DFT results

## In₂PAs in R3m, No. 160, (112̄0) slab, slab thickness = 4.2 Å
r2SCAN results
calculated Eg^dir: 2.052 eV

## InAlPAs in R3m, No. 160, (112̄0) slab, slab thickness = 8.2 Å
HSE06@PBE results
calculated Eg^dir: 2.243 eV